decomposition of SiH₃CH₃* to CH₃* + SiH₃* on Si-terminated CoSi₂(111) with an overlayer of 16.1 Si atoms nm⁻², cell cross-section 1.12 nm^2 by RPBE//rev-vdW-DF2 (remark: the reactant is unbound in this method, so this means little) => E_a from the adsorbed reactant 1.75 eV
the reaction CF3* → CF2* + F* on Rh(100) by rev-vdW-DF2 (remark: this method missed its lab check) => E_a from the adsorbed reactant 0.34 eV
CH₂NH₂* → CHNH₂* + H* over the clean Al-terminated D023-ZrAl₃(110) surface by r2SCAN+rVV10//rev-vdW-DF2 (remark: the same calculation in rev-vdW-DF2 missed its lab check) => E_a from the adsorbed reactant 1.51 eV
reaction ScCp2Cl* → ScCp2* + Cl* on Al/Sc-terminated Al3Sc(111) precovered with 15.3 Al per nm², cell cross-section 2.03 nm^2 by rev-vdW-DF2 (remark: this method missed its lab check on clean surfaces' barriers; the surface itself rearranges; the layer rearranges into a higher form than its reference, and a lower one may exist; only an estimate, as no saddle converged) => E_a from the adsorbed reactant 0.74 eV, E_a,app (from the gas-phase reactant) -0.95 eV
the reaction Si3H8* → SiH3SiH2SiH2* + H* on Si-terminated HfSi(210) (axes b < c < a) by RPBE//rev-vdW-DF2 (remark: an adsorbate has partly split) => E_a from the adsorbed reactant 0.27 eV
reaction MoHCp(CO)3* → MoCp(CO)3* + H* on Mo(110) precovered with 1.7 (Cp) per nm², cell cross-section 1.75 nm^2 by RPBE//rev-vdW-DF2 (remark: an adsorbed state may be short-lived; it may split as it lands) => E_a from the adsorbed reactant 0.00 eV
the reaction AlH2* → AlH* + H* on Al-terminated NiAl(100) by optB88-vdW//rev-vdW-DF2 (remark: the same calculation in rev-vdW-DF2 missed its lab check) => E_a from the adsorbed reactant 0.31 eV
reaction HfCp2(NH)Cl2* → HfCp2Cl2* + NH* on Hf/N-terminated HfN(100) by rev-vdW-DF2 (remark: this method missed its lab check; only an estimate, as no saddle converged) => E_a from the adsorbed reactant 2.87 eV
the reaction Al(CH3CH(CH2)CH3)2(acac)* → Al(CH3CH(CH2)CH3)2* + acac* on Al/Cu-terminated θ-CuAl2(101), acac: acetylacetonate by RPBE//rev-vdW-DF2 (remark: the reactant is unbound in this method, so this means little; the top lies below the separated reactants or products) => E_a from the adsorbed reactant -0.09 eV
the reaction Ni(CH2CHCH2)2* → Ni(CH2CHCH2)* + CH2CHCH2* on Si-terminated NiSi2(111) precovered with 5.2 CH3 per nm², 1.15 nm² cell by RPBE//rev-vdW-DF2 (remark: the barrier may be too high, as the path starts above the reactants' lowest state; the saddle has no imaginary mode on a rigid slab; the reactant is unbound in this method, so this means little) => E_a from the adsorbed reactant 0.36 eV
the reaction Ta(CH2)* → Ta* + CH2* on N-terminated ε-TaN(10-11) by RPBE//rev-vdW-DF2 => E_a from the adsorbed reactant 0.80 eV
reaction Ir(hfac)(CO)2* → Ir(hfac)(CO)* + CO* on Ir(211) precovered with 7.7 CO per nm², 1.82 nm² cell, hfac: hexafluoroacetylacetonate by RPBE//rev-vdW-DF2 (remark: it may split as it lands; the reactant is unbound in this method, so this means little) => E_a from the adsorbed reactant 0.25 eV